Computed values

DFT (r2SCAN) predicts that barium platinate (No. 186) has a bulk modulus of 72 GPa.